## non-crystalline P₅Te₁₃Se₈₂
r²SCAN results
remark: a learned potential made the glass
static dielectric constant: 12.7

## non-crystalline Ge₃₆Te₂₉Se₃₅
r²SCAN results
remark: a learned potential made the glass
static dielectric constant: 16.5

## non-crystalline Ag₁₀Ge₁₂Sb₁₈Se₆₀
r²SCAN results
remark: a learned potential made the glass
static dielectric constant: 16.9

## amorphous Si53Al47 oxynitride with 15% N
r²SCAN results
remark: a learned potential made the glass
static dielectric constant: 7.05